Simulation summary

## (NO<sub>2</sub>)ClF<sub>4</sub> (I4/mcm)
r²SCAN+D4 results
Cl EFG V<sub>zz</sub>: -74.55 10²¹ V/m²
Cl quadrupolar asymmetry parameter η<sub>Q</sub>: 0.00
³⁵Cl NQR frequency: 73.64 MHz
magnitude of the quadrupole coupling constant (QCC) of ³⁵Cl: 147.28 MHz

## AgBr<sub>5</sub>Cl<sub>4</sub> (I-4)
r²SCAN+rVV10 results
Cl EFG V<sub>zz</sub>: 34.58 10²¹ V/m²
Cl quadrupolar asymmetry parameter η<sub>Q</sub>: 0.27
³⁵Cl NQR frequency: 34.56 MHz
magnitude of the quadrupole coupling constant (QCC) of ³⁵Cl: 68.31 MHz

## HCl (P63/m)
r²SCAN+D4 results
Cl EFG V<sub>zz</sub>: 30.12 10²¹ V/m²
Cl quadrupolar asymmetry parameter η<sub>Q</sub>: 0.11
³⁵Cl NQR frequency: 29.81 MHz
magnitude of the quadrupole coupling constant (QCC) of ³⁵Cl: 59.51 MHz

## AuICl<sub>2</sub> (C222<sub>1</sub>)
r2SCAN meta-GGA results
Cl EFG V<sub>zz</sub>: 32.52 10²¹ V/m²
Cl quadrupolar asymmetry parameter η<sub>Q</sub>: 0.07
³⁵Cl NQR frequency: 32.15 MHz
magnitude of the quadrupole coupling constant (QCC) of ³⁵Cl: 64.25 MHz

## (CO2)(Cl2O) (Amm2)
r2SCAN meta-GGA results
Cl EFG V<sub>zz</sub>: 61.91 10²¹ V/m²
Cl quadrupolar asymmetry parameter η<sub>Q</sub>: 0.06
³⁵Cl NQR frequency: 61.19 MHz
magnitude of the quadrupole coupling constant (QCC) of ³⁵Cl: 122.31 MHz

## (H3O)2SnCl6 (P321)
r²SCAN+rVV10 results
Cl EFG V<sub>zz</sub>: 15.67 10²¹ V/m²
Cl quadrupolar asymmetry parameter η<sub>Q</sub>: 0.56
³⁵Cl NQR frequency: 16.26 MHz
magnitude of the quadrupole coupling constant (QCC) of ³⁵Cl: 30.96 MHz

## rubidium palladium chloride (Rb<sub>2</sub>PdCl<sub>4</sub>) (P4/mmm)
r²SCAN+rVV10 results
Cl EFG V<sub>zz</sub>: 17.79 10²¹ V/m²
Cl quadrupolar asymmetry parameter η<sub>Q</sub>: 0.15
³⁵Cl NQR frequency: 17.64 MHz
magnitude of the quadrupole coupling constant (QCC) of ³⁵Cl: 35.14 MHz

## AlPBr<sub>4</sub>Cl<sub>4</sub> (F-43m)
r²SCAN+D4 results
Cl EFG V<sub>zz</sub>: 32.41 10²¹ V/m²
Cl quadrupolar asymmetry parameter η<sub>Q</sub>: 0.00
³⁵Cl NQR frequency: 32.01 MHz
magnitude of the quadrupole coupling constant (QCC) of ³⁵Cl: 64.02 MHz

## NO2Cl (Pmmn)
r2SCAN meta-GGA results
Cl EFG V<sub>zz</sub>: 44.93 10²¹ V/m²
Cl quadrupolar asymmetry parameter η<sub>Q</sub>: 0.14
³⁵Cl NQR frequency: 44.53 MHz
magnitude of the quadrupole coupling constant (QCC) of ³⁵Cl: 88.76 MHz

## GeBr5Cl (P1)
r2SCAN meta-GGA results
Cl EFG V<sub>zz</sub>: 45.12 10²¹ V/m²
Cl quadrupolar asymmetry parameter η<sub>Q</sub>: 0.01
³⁵Cl NQR frequency: 44.56 MHz
magnitude of the quadrupole coupling constant (QCC) of ³⁵Cl: 89.13 MHz

## tin chloride (SnCl<sub>4</sub>) (P-43m), element: Cl
r²SCAN+rVV10 results
Cl EFG V<sub>zz</sub>: 24.86 10²¹ V/m²
Cl quadrupolar asymmetry parameter η<sub>Q</sub>: 0.00
magnitude of the quadrupole coupling constant (QCC) of ³⁵Cl: 49.11 MHz
³⁵Cl NQR frequency: 24.56 MHz

## Te<sub>3</sub>Cl<sub>2</sub> (C222<sub>1</sub>)
r²SCAN+D4 results
Cl EFG V<sub>zz</sub>: 19.06 10²¹ V/m²
Cl quadrupolar asymmetry parameter η<sub>Q</sub>: 0.09
³⁵Cl NQR frequency: 18.85 MHz
magnitude of the quadrupole coupling constant (QCC) of ³⁵Cl: 37.64 MHz

## Se2Cl2 (Pbcn)
r²SCAN+D4 results
Cl EFG V<sub>zz</sub>: 33.56 10²¹ V/m²
Cl quadrupolar asymmetry parameter η<sub>Q</sub>: 0.10
³⁵Cl NQR frequency: 33.20 MHz
magnitude of the quadrupole coupling constant (QCC) of ³⁵Cl: 66.30 MHz

## C<sub>2</sub>Cl<sub>6</sub> (R-3)
r2SCAN meta-GGA results
Cl EFG V<sub>zz</sub>: 41.08 10²¹ V/m²
Cl quadrupolar asymmetry parameter η<sub>Q</sub>: 0.01
³⁵Cl NQR frequency: 40.58 MHz
magnitude of the quadrupole coupling constant (QCC) of ³⁵Cl: 81.16 MHz

## CICl<sub>4</sub> (I4/mmm)
r²SCAN+D4 results
Cl EFG V<sub>zz</sub>: 41.30 10²¹ V/m²
Cl quadrupolar asymmetry parameter η<sub>Q</sub>: 0.01
³⁵Cl NQR frequency: 40.79 MHz
magnitude of the quadrupole coupling constant (QCC) of ³⁵Cl: 81.58 MHz

## GaSeCl<sub>7</sub> (R3m)
r²SCAN+D4 results
Cl EFG V<sub>zz</sub>: 36.43 10²¹ V/m²
Cl quadrupolar asymmetry parameter η<sub>Q</sub>: 0.01
³⁵Cl NQR frequency: 35.98 MHz
magnitude of the quadrupole coupling constant (QCC) of ³⁵Cl: 71.97 MHz

## rubidium mercury palladium chloride (Rb<sub>2</sub>Hg<sub>2</sub>PdCl<sub>8</sub>) (C2/m)
r²SCAN+rVV10 results
Cl EFG V<sub>zz</sub>: 21.11 10²¹ V/m²
Cl quadrupolar asymmetry parameter η<sub>Q</sub>: 0.15
³⁵Cl NQR frequency: 20.93 MHz
magnitude of the quadrupole coupling constant (QCC) of ³⁵Cl: 41.70 MHz

## CNCl (Pmmn)
r2SCAN meta-GGA results
Cl EFG V<sub>zz</sub>: 41.42 10²¹ V/m²
Cl quadrupolar asymmetry parameter η<sub>Q</sub>: 0.01
³⁵Cl NQR frequency: 40.92 MHz
magnitude of the quadrupole coupling constant (QCC) of ³⁵Cl: 81.83 MHz

## SnCl2F2 (I4/mmm)
r2SCAN meta-GGA results
Cl EFG V<sub>zz</sub>: 27.47 10²¹ V/m²
Cl quadrupolar asymmetry parameter η<sub>Q</sub>: 0.00
³⁵Cl NQR frequency: 27.13 MHz
magnitude of the quadrupole coupling constant (QCC) of ³⁵Cl: 54.27 MHz

## gallium chloride (GaCl<sub>3</sub>) (R-3c)
r2SCAN meta-GGA results
Cl EFG V<sub>zz</sub>: 19.19 10²¹ V/m²
Cl quadrupolar asymmetry parameter η<sub>Q</sub>: 0.62
³⁵Cl NQR frequency: 20.11 MHz
magnitude of the quadrupole coupling constant (QCC) of ³⁵Cl: 37.90 MHz